Simulation summary

Formula & Space group & System & Functional & Result \\
\hline
Ba$_3$Zn$_{11}$ & Immm & - & SG4 & theoretical band gap 0.00 eV \\
ordered CoGa$_{0.8}$Al$_{0.2}$ & P4/mmm & (110) slab, 6.0-Å-thick slab & DFT (PBEsol) & theoretical band gap 0.00 eV \\
Bi$_2$In$_2$Sb$_2$Te$_9$ & C2/m & 2D sheet, 2-layer stack & HSE12s & ionization energy 5.34 eV \\
GaPt$_3$Sc$_4$ & R$\bar{3}$m & $\mathrm{In_{Ga}}$, 1/4 substitution & HSEsol & density of states within about 0.4 eV of the Fermi level 0.434 states/eV per atom \\